First-principles data

When Tl₅RbS₃ (space group Cm, no. 8) is calculated with r²SCAN+rVV10, the bulk modulus is 20 GPa.

When CaCu5-type Cu₅Y is calculated with r2SCAN, the bulk modulus is 124 GPa.

We ran r2SCAN on V₂SiB₂ (space group P-6m2, no. 187) and found that its bulk modulus is 230 GPa.

We ran r2SCAN on CoW₂B₂ (space group Immm, no. 71) and found that its bulk modulus is 359 GPa.

When AgBiC₂O₆ (space group R-3, no. 148) is calculated with r²SCAN+rVV10, the bulk modulus is 75 GPa.

When OsTa₂B₂ (space group P4/mnc, no. 128) is calculated with PBE, the bulk modulus is 306 GPa.

When Mo₅O₁₄Cl₂ (space group Pc, no. 7) is calculated with r²SCAN+rVV10, the bulk modulus is 25 GPa.

We ran r2SCAN on ScCo3B2 (space group P6/mmm) and found that its bulk modulus is 230 GPa.

We ran r2SCAN on Ir₂MnZr (space group Pmmm, no. 47) and found that its bulk modulus is 206 GPa.

When half-Heusler ZnLiN is calculated with r2SCAN, the bulk modulus is 129 GPa.

We ran r2SCAN on fluorite-type In₂Pt and found that its bulk modulus is 108 GPa.

When MnSrF₆ (space group R-3m, no. 166) is calculated with r2SCAN, the bulk modulus is 68 GPa.

We ran r2SCAN on Th₇C₅ (space group Immm, no. 71) and found that its bulk modulus is 83 GPa.

When Ta₂HfLaN₅ (space group Cmcm, no. 63) is calculated with PBE, the bulk modulus is 224 GPa.

When GaCu₂Se₂Br (space group I-4m2, no. 119) is calculated with r²SCAN+rVV10, the bulk modulus is 64 GPa.

When Mo₃ZnSe₄ (space group P1, no. 1) is calculated with r2SCAN, the bulk modulus is 73 GPa.